DFT results

Pb2MgS2Se (space group P-3m1), +3% biaxial strain in the (0001) plane, other dimensions held
functional: rev-vdW-DF2
strain-induced change in total energy: 16.62 meV per atom
average in-plane stress (σxx + σyy)/2 (tensile > 0): 3.301 GPa

BrPTi, two-dimensional structure, uniaxial ΔL/L0 = +1.5% along the in-plane direction orthogonal to a shortest lattice vector
functional: PET-OMat-S (machine-learned potential)
strain-induced change in total energy: 2.470 meV per atom
uniaxial stress (tension positive): 1.797 N/m

BaSrBi (space group Imm2), -2.4% biaxial strain in the (100) plane
functional: AM05
strain-induced change in total energy: 10.20 meV per atom
average in-plane stress (σxx + σyy)/2 (tensile > 0): -1.730 GPa

Co2Cu (space group P-3m1, No. 164), biaxially strained by +3% in the (0001) plane
functional: PET-OMat-S (machine-learned potential)
strain-induced change in total energy: 21.69 meV per atom
average in-plane stress (σxx + σyy)/2 (tensile > 0): 9.734 GPa

NSc (space group P6_3/mmc, No. 194), biaxially strained by +0.75% in the (0001) plane
functional: PET-OMat-S (machine-learned potential)
strain-induced change in total energy: 1.495 meV per atom
average in-plane stress (σxx + σyy)/2 (tensile > 0): 2.320 GPa

ORbTeY (space group Pmm2, No. 25), biaxially strained by -2.25% in the (001) plane
functional: GGA-PBE
strain-induced change in total energy: 4.099 meV per atom
average in-plane stress (σxx + σyy)/2 (tensile > 0): -0.871 GPa

B4CrMo (space group P6/mmm, No. 191), [1-100] axis strained uniaxially by +0.75%
functional: SevenNet-l3i5 (machine-learned potential)
strain-induced change in total energy: 0.510 meV per atom
stress along the uniaxial loading direction (positive for tension): 2.636 GPa

PdPbBi (space group I4mm), +1.5% biaxial strain in the (001) plane, other dimensions held
functional: LDA (VWN)
remark: doubtful: it includes the strain energy of another functional's geometry
strain-induced change in total energy: 14.78 meV per atom

Co3NiSi8 (space group C2/m, No. 12), under biaxial strain of +3% in the (100) plane, other dimensions fixed
functional: PET-OMat-S (machine-learned potential)
strain-induced change in total energy: 21.83 meV per atom
average in-plane stress (σxx + σyy)/2 (tensile > 0): 9.108 GPa

AgLa2Sb4Zn (space group P-4m2, No. 115), under biaxial strain of -3% in the (001) plane, other dimensions fixed
functional: PET-OMAD-S (machine-learned potential)
strain-induced change in total energy: 23.50 meV per atom
average in-plane stress (σxx + σyy)/2 (tensile > 0): -5.496 GPa

NbS4V, two-dimensional structure, uniaxially strained by +1% along a shortest lattice vector
functional: LDA
remark: doubtful
strain-induced change in total energy: 0.982 meV per atom
uniaxial stress (tension positive): 0.965 N/m

Co2NiCu (space group R3m), +2.4% biaxial strain in the (10-10) plane, other dimensions held
functional: MACE-MPA-0 (machine-learned potential)
strain-induced change in total energy: 15.52 meV per atom
average in-plane stress (σxx + σyy)/2 (tensile > 0): 8.634 GPa

LaO3Y (space group P3m1, No. 156), biaxially strained by -1.2% in the (11-20) plane
functional: GGA-PBE
strain-induced change in total energy: 2.198 meV per atom
average in-plane stress (σxx + σyy)/2 (tensile > 0): -1.812 GPa

ClO4Rb (space group F-43m, No. 216), biaxially strained by +2.4% in the (001) plane
functional: LDA
strain-induced change in total energy: 1.935 meV per atom
average in-plane stress (σxx + σyy)/2 (tensile > 0): 0.956 GPa

ordered W0.5Mo0.5Se0.75S0.25Te, two-dimensional structure, biaxial strain ε∥ = +1.5%
functional: Stillinger-Weber (force field)
strain-induced change in total energy: 5.395 meV per atom
mean normal membrane stress (tension positive): 1.657 N/m

Sr2HfTiO6 (space group Pmm2), +3.6% shear strain between [001] and [010]
functional: SevenNet-l3i5 (machine-learned potential)
strain-induced change in total energy: 3.884 meV per atom
τ: 2.598 GPa